Computed values

* Zr3SnN (space group Cmcm): DFT-PBEsol density 7.538 g/cm^3, average nearest-neighbour interatomic distance 2.403 angstrom, lattice parameter a 3.423 angstrom, lattice constant b 11.69 angstrom, lattice parameter c 8.948 angstrom, average nearest-neighbor distance at the 2-coordinate Zr site 2.266 angstrom
* Pb2SnSiAs4 (space group I-4): DFT (r2SCAN) density 6.447 g/cm^3, average nearest-neighbour interatomic distance 2.549 angstrom, lattice parameter a 7.034 angstrom, lattice parameter c 8.965 angstrom, average nearest-neighbor distance at the 2-coordinate As site 2.484 angstrom
* Ba2Cu3P3 (space group Immm): DFT (r2SCAN) density 5.761 g/cm^3, average nearest-neighbour interatomic distance 2.625 angstrom, lattice parameter a 4.167 angstrom, lattice constant b 4.451 angstrom, lattice parameter c 34.70 angstrom, mean radius of the first coordination shell around the copper site 2.509 angstrom
* PtCu5 (space group P2/m): DFT-PBEsol density 11.75 g/cm^3, average nearest-neighbour interatomic distance 2.509 angstrom, lattice parameter a 4.358 angstrom, lattice constant b 2.671 angstrom, lattice parameter c 6.231 angstrom, β (conventional cell) 92.50 deg
* Co4Pd3Cu (space group Immm): DFT (r2SCAN) density 10.11 g/cm^3, average nearest-neighbour interatomic distance 2.509 angstrom, lattice parameter a 3.609 angstrom, lattice constant b 3.809 angstrom, lattice parameter c 14.79 angstrom, average nearest-neighbor distance at the 12-coordinate Cu site 2.682 angstrom
* K2CaBr4 (space group I4/mmm): hybrid DFT (HSE06) density 2.705 g/cm^3, average nearest-neighbour interatomic distance 2.940 angstrom, lattice parameter a 5.657 angstrom, lattice parameter c 16.80 angstrom, average nearest-neighbor distance at the 9-coordinate K site 3.782 angstrom
* TiWNiAl5 (space group P2): DFT (r2SCAN) density 6.079 g/cm^3, average nearest-neighbour interatomic distance 2.625 angstrom, lattice parameter a 4.862 angstrom, lattice constant b 5.301 angstrom, lattice parameter c 4.982 angstrom, β (conventional cell) 115.2 deg
* Ba2Pb2Sb2O (space group I4/mmm): DFT (r2SCAN) density 6.956 g/cm^3, average nearest-neighbour interatomic distance 2.856 angstrom, lattice parameter a 5.112 angstrom, lattice parameter c 17.33 angstrom, average nearest-neighbor distance at the 2-coordinate Pb site 2.556 angstrom
* Ca2Pd2GaSn3 (space group Cm): DFT (r2SCAN) density 6.748 g/cm^3, average nearest-neighbour interatomic distance 2.800 angstrom, lattice parameter a 10.92 angstrom, lattice constant b 4.479 angstrom, lattice parameter c 7.233 angstrom, β (conventional cell) 90.21 deg
* ZnHg3STe3 (space group Pmm2): DFT (r2SCAN) density 7.252 g/cm^3, average nearest-neighbour interatomic distance 2.637 angstrom, lattice parameter a 4.405 angstrom, lattice constant b 8.988 angstrom, lattice parameter c 6.258 angstrom, average nearest-neighbor distance at the 4-coordinate Zn site 2.564 angstrom
* GaCu2Ag (space group P4/mmm): DFT-PBEsol density 9.342 g/cm^3, average nearest-neighbour interatomic distance 2.618 angstrom, average nearest-neighbor distance at the 12-coordinate Ga site 2.691 angstrom
* Rb2PbHfSe4 (space group P2/m): DFT-PBEsol density 6.139 g/cm^3, average nearest-neighbour interatomic distance 2.900 angstrom, lattice parameter a 7.438 angstrom, lattice constant b 4.086 angstrom, lattice parameter c 8.081 angstrom, β (conventional cell) 106.1 deg
* AgNCO (space group Pm): r2SCAN+D3(BJ) density 4.591 g/cm^3, average nearest-neighbour interatomic distance 1.454 angstrom
* In2Al5P7 (space group R3m): hybrid DFT (HSE06) density 3.155 g/cm^3, average nearest-neighbour interatomic distance 2.386 angstrom, lattice parameter a 3.951 angstrom, lattice parameter c 67.89 angstrom, average nearest-neighbor distance at the 4-coordinate In site 2.500 angstrom
* GaAl4Sb2As3 (space group I-4m2): hybrid DFT (HSE06) density 4.250 g/cm^3, average nearest-neighbour interatomic distance 2.527 angstrom, lattice parameter a 4.156 angstrom, lattice parameter c 29.22 angstrom, average nearest-neighbor distance at the 4-coordinate Sb site 2.619 angstrom
* NiTaNb2W4 (space group C2/m): DFT (r2SCAN) density 14.99 g/cm^3, average nearest-neighbour interatomic distance 2.747 angstrom, lattice parameter a 5.512 angstrom, lattice constant b 9.022 angstrom, lattice parameter c 5.497 angstrom, β (conventional cell) 109.8 deg
* CaHfN2 (space group I41/amd): DFT (r2SCAN) density 7.959 g/cm^3, average nearest-neighbour interatomic distance 2.214 angstrom, lattice parameter a 4.654 angstrom, lattice parameter c 9.499 angstrom, average nearest-neighbor distance at the 4-coordinate Ca site 2.336 angstrom
* Mg2Hg2Zn3CuS8 (space group Pm): DFT (r2SCAN) density 4.663 g/cm^3, average nearest-neighbour interatomic distance 2.378 angstrom, lattice parameter a 6.794 angstrom, lattice constant b 3.907 angstrom, lattice parameter c 13.14 angstrom, β (conventional cell) 99.64 deg
* AuAg (space group R-3m): DFT (r2SCAN) density 14.55 g/cm^3, average nearest-neighbour interatomic distance 2.897 angstrom, lattice parameter a 2.897 angstrom, lattice parameter c 14.36 angstrom, closest interatomic contact involving gold 2.897 angstrom
* Zr2V2PtSe10 (space group P3m1): r2SCAN+rVV10 density 6.170 g/cm^3, average nearest-neighbour interatomic distance 2.587 angstrom, lattice parameter a 3.663 angstrom, lattice parameter c 29.40 angstrom, average nearest-neighbor distance at the 6-coordinate V site 2.550 angstrom
* Hf (space group Fm-3m): DFT (r2SCAN) density 13.29 g/cm^3, average nearest-neighbour interatomic distance 3.159 angstrom, lattice parameter a 4.468 angstrom, closest interatomic contact involving hafnium 3.159 angstrom; vs experiment: Hf (hcp (A3 type), P63/mmc): density 13.3 g/cm³ (293 K, X-ray density)
* CrPt6Au (space group P4/mmm), magnetic moments reversed on every other (110) plane: DFT (r2SCAN) density 19.21 g/cm^3, average nearest-neighbour interatomic distance 2.743 angstrom
* ZrNi8 (space group I4/mmm): DFT (r2SCAN) density 8.948 g/cm^3, average nearest-neighbour interatomic distance 2.443 angstrom, lattice parameter a 7.611 angstrom, lattice parameter c 3.593 angstrom, average nearest-neighbor distance at the 12-coordinate Ni site 2.532 angstrom
* Rh3Ni5 (space group Cmmm): DFT (r2SCAN) density 10.40 g/cm^3, average nearest-neighbour interatomic distance 2.542 angstrom, lattice parameter a 7.260 angstrom, lattice constant b 7.280 angstrom, lattice parameter c 3.639 angstrom, average nearest-neighbor distance at the 12-coordinate Rh site 2.577 angstrom